Computed values

r2SCAN meta-GGA run on Dy3CuSiS7 in No. 173 (remark: 4f moments left out) finished: net magnetic moment μ = 0.00 μB per atom
r2SCAN meta-GGA run on Sc2HfSe4 in Cmmm finished: net magnetic moment μ = 0.00 μB per atom